Calculated properties

formula & symmetry & case & theory & remark & axial ⁴⁷Ti hyperfine coupling b (A∥ = a + 2b) [MHz] \\
\hline
4H-SiC & - & P$_{\mathrm{Si}}$-Ti$_{\mathrm{Si}}$ pair, 4H polytype, charge 0, spin 1/2, on the quasi-cubic site of Si and the quasi-cubic site of Si, about C1 symmetry, nucleus: Ti with 4 C at 2.02 to 2.11 Å, part of the defect and with the most spin & hybrid DFT (HSE06) & transition-metal guests' couplings missed their lab check; the orbital term is left out, and may be large & 12.4 \\
rutile TiO$_{2}$ & No. 136 & point defect Pt$_{\mathrm{Ti}}$, charge -1, spin 1/2, about D2h symmetry, nucleus: Ti with 6 O at 1.88 to 1.99 Å, 3.58 Å from the atom with the most spin, mean of 4 alike & PBEsol on HSE06 geometries & hardly checked against measurements for such a metal; the orbital term is left out, and may be large & 1.72 \\
MgO & Fm-3m & Sc on Mg's site next to Ti on Mg's site, charge 0, spin 3/2, about C2v symmetry, nucleus: Ti with 6 O at 2.17 to 2.23 Å, part of the defect and with the most spin & r2SCAN on HSE06 geometries & transition-metal guests' couplings missed their lab check; the orbital term is left out, and may be large; in a test radical the isotropic part was over 25% off the all-electron value & -1.19 \\
monoclinic HfO2 & P21/c & Ti on Hf's site next to interstitial Li, charge 0, spin 1/2, about C1 symmetry, nucleus: Ti with 7 O at 2.02 to 2.41 Å and 1 Li at 2.31 Å, part of the defect and with the most spin & r2SCAN on HSE06 geometries & transition-metal guests' couplings missed their lab check; the orbital term is left out, and may be large; in a test radical the isotropic part was over 25% off the all-electron value & -14.6 \\
hexagonal La$_{2}$O$_{3}$ & No. 164 & point defect Ti$_{\mathrm{La}}$, charge 0, spin 1/2, about Cs symmetry, nucleus: Ti with 4 O at 1.91 to 2.03 Å, part of the defect and with the most spin & DD-PBE0 on HSE06 geometries & transition-metal guests' couplings missed their lab check; the orbital term is left out, and may be large & 17.2 \\